DFT results

formula & method & work of separation [J m⁻²] & minimum atom–atom distance between film and substrate [Å] & V_CPD [eV] \\
\hline
Pm-3n Nb3Pt(100) on P63/mmc Ti3AlC2(0001) & r2SCAN+rVV10 & 4.65 & 2.70 & -0.33 \\